First-principles data

Q: What does GW (G0W0 from PBE) give for Ge$_2$Si in I$\bar{4}$m2 (+2% (110) biaxial strain)?
A: The theoretical band-gap energy is 0.64 eV.

Task: estimate the PBE result for RbO$_4$I in F$\bar{4}$3m (at 1.5 GPa) (remark: doubtful).
Answer: theoretical band-gap energy 2.02 eV

Q: What does PBEsol0 give for B20 CoSi in P213 (+0.5% biaxial strain in the (001) plane)?
A: The theoretical band-gap energy is 0.80 eV.

Task: estimate the HSE06@PBE result for In8Te3Se3S2 in Pm (-1% biaxial strain in the (001) plane).
Answer: theoretical band-gap energy 1.10 eV

Task: estimate the r²SCAN result for Tl$_4$GaAlSb$_6$ in Pm (fixed In$_4$GaAlSb$_6$ cell).
Answer: theoretical band-gap energy 0.00 eV

Task: estimate the HSE03 result for a nanosheet of Zr$_2$SSe$_3$ (fixed Mo$_2$SSe$_3$ cell).
Answer: theoretical band-gap energy 0.00 eV

Q: What does HSE06@PBE give for InAl$_2$Sb$_3$ in P3m1?
A: The theoretical band-gap energy is 1.38 eV.

Task: estimate the PBEsol result for a nanosheet of SnHfS$_4$.
Answer: theoretical band-gap energy 0.25 eV

Q: What does WC give for rock-salt calcium monosulfide in Fm$\bar{3}$m ((001) plane strained biaxially by +1.5%, remaining dimensions unchanged)?
A: The theoretical band-gap energy is 2.32 eV.
Experiment gives unstrained CaS (Fm-3m) a band gap of 4.4 eV (indirect).

Task: estimate the GW (G0W0 from PBE) result for InF$_3$ (indium trifluoride) in Pm$\bar{3}$m (-1% (110) biaxial strain).
Answer: theoretical band-gap energy 7.24 eV
Experiment gives unstrained InF3 (R-3c) a band gap of 8.2 eV.

Task: estimate the SCAN result for NbZr$_2$Te$_6$ in C2/m.
Answer: theoretical band-gap energy 0.00 eV

Q: What does PBEsol give for Sn$_7$S$_2$Se$_5$ in R$\bar{3}$m (fixed Ge$_7$S$_2$Se$_5$ cell)?
A: The theoretical band-gap energy is 0.00 eV.

Task: estimate the PBEsol result for Cd$_2$ZnTe$_3$ in I$\bar{4}$m2.
Answer: theoretical band-gap energy 0.75 eV

Q: What does GLLB-SC give for Li$_4$SiGeO$_6$ in Cm (-1.2% [001] uniaxial strain)?
A: The theoretical band-gap energy is 7.36 eV.

Task: estimate the PBE result for BaPbHf$_2$O$_6$ in Pmm2.
Answer: theoretical band-gap energy 3.59 eV

Task: estimate the PBEsol result for FeAsS (iron arsenide sulfide) in P2$_1$/c (-0.75% (001) biaxial strain).
Answer: theoretical band-gap energy 0.78 eV
When unstrained FeAsS (P21/c) is measured, the band gap is 0.78 eV.